Simulation summary

formula	system	functional	remark	result
(101)-oriented alpha-cristobalite SiO2 with a silanol number of 4.9 OH/nm2 (all single silanols)	reaction O-H* + SiMe2(OMe)2 → O-SiMe2(OMe)* + MeOH (first ligand exchange), 1.63 nm² supercell	rev-vdW-DF2//r2SCAN+rVV10	r2SCAN+rVV10 missed its lab check on barriers; a higher saddle may lie on the way	E(TS) − E(adsorbed reactants) 1.11 eV; TS energy relative to isolated reactants 0.19 eV; activation barrier for the reverse reaction, starting from the adsorbed products 1.27 eV
β-Si3N4(0001) with 6.0 NH2 and 6.0 NH per nm²	etch step (*N)2(*NH)SiF + HF(g) → (*N)(*NH)SiF2 + *NH (HF breaking the Si-N back bond (to *N)), 1.50 nm² cell	rev-vdW-DF2//r2SCAN+rVV10	r2SCAN+rVV10 missed its lab check on barriers	forward activation barrier starting from the adsorbed reactant 1.32 eV; transition state energy with respect to the separated reactants 0.58 eV; activation energy of the reverse reaction 0.35 eV
otherwise H-passivated Ge(001)-2×1 surface	reaction GeH3CH3(g) → GeH2CH3* + H* (dissociative adsorption) at the two atoms of one dimer (bare Ge and bare Ge), 2.56 nm² surface cell	HSE06-D3(BJ)//r2SCAN+rVV10	r2SCAN+rVV10 missed its lab check on barriers	surface reaction barrier from the adsorbed reactant, E_act 0.66 eV; ETS relative to separated reactants 0.01 eV; activation energy of the reverse reaction 2.00 eV; overall barrier height, largest energy difference between any state and a later, higher one 0.66 eV
(110)-oriented silicon in which every top surface atom carries one H atom	etch step (*Si)(*SiH)2Si• + CF3I(g) → (*Si)(*SiH)2SiI + CF3(g) (the dangling bond taking I from CF3I), 1.25 nm² surface cell	HSE06-D3(BJ)//r2SCAN+rVV10 with a ωB97M-V cluster correction	r2SCAN+rVV10 missed its lab check on barriers; a barrierless path may exist; semilocal DFT tends to lower or remove radicals' barriers; the saddle may be that of another motion	E(TS) − E(adsorbed reactants) 0.02 eV; TS energy relative to isolated reactants -0.27 eV; Ea,rev (from adsorbed products) 0.50 eV; max(E_later − E_earlier) over all pairs of states on the reaction pathway, desorption included 0.11 eV
Si0.5Ge0.5(100), with OH on each dimer's Si and H on its Ge, on alternate sides of the row	etch step (*Ge)2(*GeH)Si(OH) + HBr(g) → (*Ge)(*GeH)SiBr(OH) + *GeH (HBr breaking the Si-Ge back bond), at the Si that starts bonded to O at 1.66, Ge at 2.39, Ge at 2.39 and Ge at 2.46 Å, whose 2.39 Å bond breaks, 1.22 nm² cell	HSE06-D3(BJ)//r2SCAN+rVV10	r2SCAN+rVV10 missed its lab check on barriers; one random arrangement of the alloy	E(TS) − E(adsorbed reactants) 0.85 eV; TS energy relative to isolated reactants 0.33 eV; reverse barrier height 0.55 eV; ΔE‡_overall (maximum of Ej − Ei with state j after state i) 0.85 eV